Simulation summary

tetragonal MoWGe2Si2 [P4mm], 1 + 1 superlattice by PET-OMAD-S (machine-learned potential) -> formation energy per atom -0.31 eV atom⁻¹
tetragonal WSiGe [P4/mmm], 1 + 1 superlattice by PBEsol -> V/N 14.2 Å³ per atom
orthorhombic FePtNi2 [Pmm2] by PBEsol -> V/N 11.9 Å³ per atom
HfZrN2 [P-6m2] by PET-MAD-S 1.6 (machine-learned potential) -> formation energy per atom -1.95 eV atom⁻¹
GST124 (GeSb2Te4), atomically thin sheet, two layers, turned 180°, Te over Te by rev-vdW-DF2 -> calculated VBM–CBM gap 0.00 eV
MnBi2Te4, atomically thin sheet, two layers, parallel, Te over Bi by r2SCAN+rVV10 -> IP 4.81 eV
trigonal CoNiPtCu3 [P3m1], 1 + 1 superlattice by EAM (force field) -> single-crystal elastic constant C44 45.03 GPa, highest Γ-point phonon frequency of the simulation cell 295.3 1/cm, Poisson's ratio from the Hill-averaged bulk and shear moduli 0.343, polycrystalline P-wave velocity 4.315 km s⁻¹, transverse sound velocity vt of the polycrystalline aggregate 2.112 km s⁻¹, θD from elastic constants 309.2 K
orthorhombic Co2NiPtSi4 [Pmm2], 1 + 1 superlattice by PBE (remark: doubtful) -> N(E) within ~0.4 eV of EF 0.454 states/eV per atom
monoclinic HfTiCN [C2/m], 1 + 1 superlattice by LDA (remark: doubtful: it includes the strain energy of another functional's geometry) -> formation energy per atom -1.57 eV atom⁻¹
ordered InTe0.5Se0.5, atomically thin sheet by PBE+D3(BJ) -> formation energy per atom -0.29 eV atom⁻¹
ZrNiGe half-Heusler by mBJ -> hole effective mass (harmonic mean over directions) 0.602 m_e
tungsten ditelluride (WTe2), atomically thin sheet, two layers, turned 180°, Te over W by HSE06 -> calculated VBM–CBM gap 1.46 eV
In2Al2AsP2Sb [Pm] by PBEsol -> V/N 25.5 Å³ per atom
Ti2Ni2SiGe [R3m], 1 + 1 superlattice by RPBE -> electron effective mass m* 0.91 m_e
trigonal MoWSe3Te [P3m1], 2 + 2 superlattice by PET-OMat-S+D3(BJ) (machine-learned potential) -> V/N 20.9 Å³ per atom
tetragonal HfTiPdZn [P4mm], 1 + 1 superlattice by PBEsol -> formation energy per atom -0.39 eV atom⁻¹
Na6BiP [P-3m1], 2 + 2 superlattice by revPBE+D3 -> calculated VBM–CBM gap 0.00 eV
SrEuTl4 [P-6m2], 1 + 1 superlattice by PBEsol -> formation energy per atom -0.39 eV atom⁻¹
trigonal HgPbMg2Se4 [P3m1], 3 + 3 superlattice by MS2 (remark: doubtful: the gap is so narrow that the bands may be inverted) -> hole effective mass (harmonic mean over directions) 0.301 m_e
BaSrCa2N2Cl2 [R3m], 1 + 1 superlattice by PBE -> single-crystal elastic constant C44 23.78 GPa, Poisson's ratio from the Hill-averaged bulk and shear moduli 0.265, polycrystalline P-wave velocity 4.797 km s⁻¹, transverse sound velocity vt of the polycrystalline aggregate 2.714 km s⁻¹, θD from elastic constants 319.1 K
indium monotelluride (InTe), atomically thin sheet by PET-MAD-S 1.6+D3(BJ) (machine-learned potential) -> formation energy per atom -0.39 eV atom⁻¹
tetragonal ordered Mo0.5W0.5O3 [P4mm], 1 + 1 superlattice by PBE -> calculated VBM–CBM gap 0.20 eV
trigonal WVSeSTe2 [P3m1], 2 + 2 superlattice by LDA -> net magnetization 0.11 μB/atom
SnSTe, atomically thin sheet, two layers, parallel, Te over Sn by r2SCAN+rVV10 -> N(E) within ~0.2 eV of EF 0.282 states/eV per atom, binding energy per unit area between the two layers 0.275 J/m2
tetragonal VCrS4 [I-4], 1 + 1 superlattice by PBE (remark: doubtful: the average over energy may be far from the value at the Fermi level itself, and can even change the other way) -> N(E) within ~0.4 eV of EF 0.400 states/eV per atom, spin polarization ratio near the Fermi energy 92.13 %
tetragonal FeMoCo3Pt3 [P-4m2], 1 + 1 superlattice by PBE -> V/N 13.4 Å³ per atom
CrPCl, atomically thin sheet by rev-vdW-DF2 -> net magnetization 0.67 μB/atom
trigonal In3As2P [P3m1] by PET-OMAD-S (machine-learned potential) -> formation energy per atom -0.19 eV atom⁻¹
trigonal CrMoN2 [P3m1], 4 + 4 superlattice by SevenNet-0 (machine-learned potential) -> V/N 9.3 Å³ per atom
orthorhombic ordered In0.5Ga0.5S [Pmn2_1] by PET-OMAD-S (machine-learned potential) -> V/N 21.4 Å³ per atom
InSe, sheet, two layers, turned 180°, Se over a hollow by HSEsol -> IP 6.09 eV
HfSTe, sheet by PBE+D3(BJ) -> workfunction 4.73 eV